{"formula": "non-polar orthorhombic Hf0.5Zr0.5O2 (space group Pbcn) doped with 3.12 cat.% Si", "case": "cell and ions relaxed to zero stress, single Zr16Hf15SiO64 SQS cell", "xc": "r2SCAN", "remark": "not checked against measurements", "energy relative to the polar Pca21 phase [meV per formula unit]": 32.9}
{"formula": "antipolar o-HfO2 (Pbca) with 12.5% of cation sites occupied by Ga and 12.5% by Ta", "case": "cell and ions relaxed to zero stress, single Hf24Ga4Ta4O64 SQS cell", "xc": "r2SCAN", "remark": "not checked against measurements", "energy relative to the polar Pca21 phase [meV per formula unit]": 19.2}
{"formula": "tetragonal (P42/nmc) HfO2 with Sn on 6.25% of the cation sites and uncompensated vacancies on 3.12% of the O sites", "case": "stress-free, one quasi-random Hf30Sn2O62 cell", "xc": "r²SCAN+rVV10", "remark": "this method missed its lab check", "energy relative to the polar Pca21 phase [meV per formula unit]": 47.9}
{"formula": "Si-doped t-Hf0.5Zr0.5O2 (P42/nmc) with 6.25% cation substitution and 3.12% of O sites vacant, the vacancies left uncompensated", "case": "cell and ions relaxed to zero stress, single Hf15Zr15Si2O62 SQS cell", "xc": "r²SCAN+rVV10", "remark": "this method missed its lab check; the polar phase is strongly distorted; the tetragonal cell is distorted, and is tetragonal only on average", "energy relative to the polar Pca21 phase [meV per formula unit]": -8.9}
{"formula": "antipolar orthorhombic (Pbca) Hf0.5Zr0.5O2 with Ti on 12.5% of the cation sites", "case": "stress-free, one quasi-random Hf14Zr14Ti4O64 cell", "xc": "r²SCAN+rVV10", "remark": "not checked against measurements", "energy relative to the polar Pca21 phase [meV per formula unit]": -11.1}
{"formula": "non-polar orthorhombic Hf0.5Zr0.5O2 (space group Pbcn) doped with 12.5 cat.% Te", "case": "cell and ions relaxed to zero stress, single Hf14Zr14Te4O64 SQS cell", "xc": "HSE06 on r²SCAN+rVV10 geometries", "remark": "not checked against measurements", "energy relative to the polar Pca21 phase [meV per formula unit]": 30.3}
{"formula": "3.12 cat.% Ca-doped tetragonal HfO2 (P42/nmc) with 1.56% compensating plus 1.56% uncompensated vacancies on the O sites", "case": "cell and ions relaxed to zero stress, single Hf31CaO62 SQS cell", "xc": "r2SCAN", "remark": "the same calculation in r2SCAN+rVV10 missed its lab check; the tetragonal cell is distorted, and is tetragonal only on average", "energy relative to the polar Pca21 phase [meV per formula unit]": 50.6}
{"formula": "lutetium and niobium co-doped tetragonal-phase ZrO2 (P42/nmc), at 3.12% and 3.12% of cation sites, respectively", "case": "cell and ions relaxed to zero stress, single Zr30LuNbO64 SQS cell", "xc": "r²SCAN+rVV10", "remark": "this method missed its lab check", "energy relative to the polar Pca21 phase [meV per formula unit]": 22.6}
{"formula": "P42/nmc tetragonal Hf0.5Zr0.5O2, Ga on 18.8% of cation sites, compensating O vacancies on 4.69% of O sites", "case": "cell and ions relaxed to zero stress, single Hf13Zr13Ga6O61 SQS cell", "xc": "PBEsol", "remark": "the same calculation in r2SCAN+rVV10 missed its lab check; the tetragonal cell is distorted, and is tetragonal only on average", "energy relative to the polar Pca21 phase [meV per formula unit]": -55.2}
{"formula": "6.25 cat.% Sc-doped tetragonal Hf0.5Zr0.5O2 (P42/nmc) with 1.56% compensating plus 3.12% uncompensated vacancies on the O sites", "case": "cell and ions relaxed to zero stress, single Hf15Zr15Sc2O61 SQS cell", "xc": "LDA", "remark": "the same calculation in r2SCAN+rVV10 missed its lab check", "energy relative to the polar Pca21 phase [meV per formula unit]": 8.5}
{"formula": "Si-doped antipolar orthorhombic Pbca HfO2 with 3.12% of the cation sites occupied by Si", "case": "cell and ions relaxed to zero stress, single Hf31SiO64 SQS cell", "xc": "r2SCAN", "remark": "not checked against measurements", "energy relative to the polar Pca21 phase [meV per formula unit]": -1.2}
{"formula": "non-polar orthorhombic (Pbcn) HfO2 with Al on 12.5% of the cation sites and F on 6.25% of the anion sites", "case": "stress-free, one quasi-random Hf28Al4O60F4 cell", "xc": "r²SCAN+rVV10", "remark": "not checked against measurements; a more distorted form of the stress-free polar phase is lower", "energy relative to the polar Pca21 phase [meV per formula unit]": -8.3}
{"formula": "Hf0.5Zr0.5O2:Sn (non-polar orthorhombic, Pbcn) with Sn at 6.25% of cation sites and 3.12% uncompensated vacancies on the O sites", "case": "cell and ions relaxed to zero stress, single Hf15Zr15Sn2O62 SQS cell", "xc": "r2SCAN", "remark": "not checked against measurements", "energy relative to the polar Pca21 phase [meV per formula unit]": 76.9}
{"formula": "lanthanum and titanium co-doped monoclinic ZrO2 (P21/c) on 6.25% and 3.12% of cation sites respectively, with 1.56% of O sites vacant for charge compensation", "case": "cell and ions relaxed to zero stress, single Zr29La2TiO63 SQS cell", "xc": "HSE06 on r²SCAN+rVV10 geometries", "remark": "not checked against measurements", "energy relative to the polar Pca21 phase [meV per formula unit]": -44.2}
{"formula": "non-polar orthorhombic (Pbcn) HfO2 with Nb on 6.25% of the cation sites and N on 3.12% of the anion sites", "case": "stress-free, one quasi-random Hf30Nb2O62N2 cell", "xc": "HSE06 on r²SCAN+rVV10 geometries", "remark": "not checked against measurements", "energy relative to the polar Pca21 phase [meV per formula unit]": -16.1}
{"formula": "yttrium and germanium co-doped monoclinic Hf0.5Zr0.5O2 (P21/c) on 6.25% and 3.12% of cation sites respectively, with 1.56% of O sites vacant for charge compensation", "case": "cell and ions relaxed to zero stress, single Zr15Hf14Y2GeO63 SQS cell", "xc": "PBEsol", "remark": "not checked against measurements", "energy relative to the polar Pca21 phase [meV per formula unit]": -43.4}
{"formula": "HfO2:Sn (non-polar orthorhombic, Pbcn) with Sn at 3.12% of cation sites and 3.12% uncompensated vacancies on the O sites", "case": "cell and ions relaxed to zero stress, single Hf31SnO62 SQS cell", "xc": "LDA", "remark": "not checked against measurements", "energy relative to the polar Pca21 phase [meV per formula unit]": 118.7}
{"formula": "monoclinic (P21/c) HfO2 with Sc on 6.25% of the cation sites and compensating vacancies on 1.56% of the O sites", "case": "stress-free, one quasi-random Hf30Sc2O63 cell", "xc": "HSE06 on r²SCAN+rVV10 geometries", "remark": "not checked against measurements", "energy relative to the polar Pca21 phase [meV per formula unit]": -70.4}
{"formula": "6.25 cat.% Y + 3.12 cat.% Ti co-doped tetragonal Hf0.5Zr0.5O2 (P42/nmc) with compensating O vacancies on 1.56% of O sites", "case": "cell and ions relaxed to zero stress, single Zr15Hf14Y2TiO63 SQS cell", "xc": "r²SCAN+rVV10", "remark": "this method missed its lab check", "energy relative to the polar Pca21 phase [meV per formula unit]": 6.7}
{"formula": "gallium and scandium co-doped monoclinic Hf0.5Zr0.5O2 (P21/c) on 3.12% and 3.12% of cation sites respectively, with 1.56% of O sites vacant for charge compensation", "case": "cell and ions relaxed to zero stress, single Hf15Zr15GaScO63 SQS cell", "xc": "HSE06 on r²SCAN+rVV10 geometries", "remark": "not checked against measurements", "energy relative to the polar Pca21 phase [meV per formula unit]": -63.5}
{"formula": "tetragonal (P42/nmc) ZrO2 with Ga on 12.5% of the cation sites and compensating vacancies on 3.12% of the O sites", "case": "stress-free, one quasi-random Zr28Ga4O62 cell", "xc": "HSE06 on r²SCAN+rVV10 geometries", "remark": "the same calculation in r2SCAN+rVV10 missed its lab check; the polar phase is strongly distorted; the tetragonal cell is distorted, and is tetragonal only on average", "energy relative to the polar Pca21 phase [meV per formula unit]": -30.6}
{"formula": "tetragonal (P42/nmc) Hf0.5Zr0.5O2 with Ce on 3.12% of the cation sites", "case": "stress-free, one quasi-random Zr16Hf15CeO64 cell", "xc": "r²SCAN+rVV10", "remark": "this method missed its lab check", "energy relative to the polar Pca21 phase [meV per formula unit]": 46.4}
{"formula": "tetragonal P42/nmc Hf0.5Zr0.5O2 with Sn substituting 18.8% of the cations", "case": "cell and ions relaxed to zero stress, single Hf13Zr13Sn6O64 SQS cell", "xc": "PBEsol", "remark": "the same calculation in r2SCAN+rVV10 missed its lab check", "energy relative to the polar Pca21 phase [meV per formula unit]": 34.7}
{"formula": "monoclinic (P21/c) HfO2 with Si on 12.5% of the cation sites, with the dopants filling adjacent cation planes in turn, normal to the polar phase's a axis", "case": "stress-free, Hf28Si4O64 cell", "xc": "LDA", "remark": "not checked against measurements", "energy relative to the polar Pca21 phase [meV per formula unit]": -15.1}
{"formula": "P42/nmc tetragonal ZrO2, Lu on 6.25% of cation sites, compensating O vacancies on 1.56% of O sites", "case": "cell and ions relaxed to zero stress, single Zr30Lu2O63 SQS cell", "xc": "r²SCAN+rVV10", "remark": "this method missed its lab check", "energy relative to the polar Pca21 phase [meV per formula unit]": 1.8}
{"formula": "tetragonal (P42/nmc) ZrO2 with Pb on 9.38% of the cation sites and compensating vacancies on 4.69% of the O sites", "case": "stress-free, one quasi-random Zr29Pb3O61 cell", "xc": "PBEsol", "remark": "the same calculation in r2SCAN+rVV10 missed its lab check; the tetragonal cell is distorted, and is tetragonal only on average", "energy relative to the polar Pca21 phase [meV per formula unit]": -29.2}
{"formula": "Te-doped antipolar orthorhombic Pbca HfO2 with 6.25% of the cation sites occupied by Te", "case": "cell and ions relaxed to zero stress, single Hf30Te2O64 SQS cell", "xc": "HSE06 on r²SCAN+rVV10 geometries", "remark": "not checked against measurements", "energy relative to the polar Pca21 phase [meV per formula unit]": -1.3}
{"formula": "P42/nmc ZrO2 with 6.25 cation% Ge layered plane by plane into adjacent cation planes normal to the polar phase's c-axis", "case": "fully relaxed Zr30Ge2O64 supercell", "xc": "r2SCAN", "remark": "the same calculation in r2SCAN+rVV10 missed its lab check", "energy relative to the polar Pca21 phase [meV per formula unit]": -21.5}
{"formula": "antipolar orthorhombic (Pbca) ZrO2 with Si on 3.12% of the cation sites", "case": "stress-free, one quasi-random Zr31SiO64 cell", "xc": "HSE06 on r²SCAN+rVV10 geometries", "remark": "not checked against measurements", "energy relative to the polar Pca21 phase [meV per formula unit]": 8.9}
{"formula": "monoclinic HfO2 (P21/c) in which aluminum takes 6.25% of the metal sites by successively filling neighboring metal planes normal to the polar phase's c axis and is compensated by vacancies at 1.56% of the oxygen positions", "case": "fully relaxed Hf30Al2O63 supercell", "xc": "r²SCAN+rVV10", "remark": "not checked against measurements", "energy relative to the polar Pca21 phase [meV per formula unit]": -36.5}
{"formula": "lanthanum and cerium co-doped monoclinic HfO2 (P21/c) on 6.25% and 3.12% of cation sites respectively, with 1.56% of O sites vacant for charge compensation", "case": "cell and ions relaxed to zero stress, single Hf29La2CeO63 SQS cell", "xc": "HSE06 on r²SCAN+rVV10 geometries", "remark": "not checked against measurements", "energy relative to the polar Pca21 phase [meV per formula unit]": -35.6}
{"formula": "3.12 cat.% La + 3.12 cat.% Y co-doped tetragonal Hf0.5Zr0.5O2 (P42/nmc) with compensating O vacancies on 1.56% of O sites", "case": "cell and ions relaxed to zero stress, single Hf15Zr15LaYO63 SQS cell", "xc": "LDA", "remark": "the same calculation in r2SCAN+rVV10 missed its lab check; the tetragonal cell is distorted, and is tetragonal only on average", "energy relative to the polar Pca21 phase [meV per formula unit]": 9.5}